At the r2SCAN ΔSCF on r2SCAN+rVV10 geometries level, a surface Hf atom (bonded to 6 O, and to N of the adsorbate; 1.3 Å below the adsorbate-free surface's top heavy atom; one of 2 alike) beside reacted benzotriazole (split into C6H4N3 (on Hf) and H (on O)) on clean m-HfO$_{2}$($\bar{1}$11) (areal coverage of 0.76 per square nanometer) (remark: its lab check passed, but had no case like this; its calibration, in a metal, may not carry over; other products may be lower; less sure for a transition metal in a compound) shows a binding energy E$_{b}$ of the hafnium 4f7/2 level with respect to the vacuum level of the surface without adsorbates (calibrated to one measured line) of 21.49 eV.
At the rev-vdW-DF2 level, HCOOH* → CHOH* + O* on acac-precovered Ir(211) (1.6 acac/nm²) (1.82 nm² cell, acac: acetylacetonate) (remark: this method missed its lab check on clean surfaces' barriers; the layer rearranges into a lower form than its reference; the layer has a lower arrangement that the search missed; counts from the reactant's rearranged layer; the top may be too high, as its layer is in a higher form than the reactant's; the search may have missed a lower arrangement of the layer) shows an activation energy (E$_{a}$) relative to the adsorbed reactant state of 0.71 eV.
According to RPBE//r2SCAN+rVV10, a rearranged form of bare β-Si3N4(0001), after adsorbing 9.3 Cl per nm² (1.50 nm² cell) (remark: a rebuilt layer, which a real surface needn't reach) has a change in vacuum level on surface modification, aligned to the potential in the slab interior of 0.47 eV.
According to rev-vdW-DF2//r2SCAN+rVV10, MoO2Cl2 adsorbed on Si(100)-(2×1), with one Br on each dimer atom (coverage 0.85 per nm², reacted: MoO2Cl2Br (with Br from the surface, on Si)) (remark: not checked against measurements; other products may be lower) has an adsorption energy of the reacted state relative to the gas-phase molecule (negative if exothermic) of -0.32 eV.
According to PBEsol ΔSCF on HSE06 geometries, a Si atom (bonded to 4 N at 1.71 to 1.84 Å; 3.1 Å from the defect's centre; 6.9 Å into the amorphous Si3N4 from the other interface) at an N vacancy (charge -2; spin moment 1 μB; 4.6 Å into the amorphous Si3N4 from the interface) in a stack of SiO2 on Si3N4 (remark: atoms' shifts narrowly missed their lab check; one small model of the interface; the mean of any spin-split line; atoms move off their sites; the frozen core made Si's shifts 12% too large in test molecules) has a Si 2p BE shift (reference: mean peak position inside the amorphous Si$_{3}$N$_{4}$, defect absent) of -0.73 eV.
At the r2SCAN on HSE06 geometries level, the Cu$_\text{Ga}$ defect in zincblende GaP (charge -1, spin 1/2, about C1 symmetry, nucleus: Cu with 4 P at 2.29 to 2.30 Å, part of the defect and with the most spin) (remark: transition-metal guests' couplings missed their lab check; much of the isotropic part may be the PAW potential's error; the orbital term is left out, and may be large) shows an isotropic hyperfine coupling constant a$_{iso}$ for ⁶³Cu of -83.2 MHz.
According to RPBE on rescaled r2SCAN geometries (VASP), interstitial H at the coherent twin boundary on (111) in Au (Fm-3m) (relative to its lowest site in the bulk) (remark: not checked against measurements) has a segregation energy at a site with 4 gold neighbours, 1.8 Å from the fault centre of -0.025 eV.
According to r2SCAN + T-matrix and Boltzmann transport, Co on In's site in ZnInGaO4 (R3m) (ordered model, charge +1, 1 unpaired electron, no free-carrier scattering, averaged over directions) (remark: this method missed its lab check on dopants that give free carriers; the defect's scattering is probably a little low; leaves out scattering by the defect's spin or reorientation; the change in the bonds probably reaches beyond the atoms calculated; the real, disordered material conducts heat much less well) has a defect density threshold for 10% suppression of κ$_{ph}$ at T = 300 K of 8.9e+19 per cm³.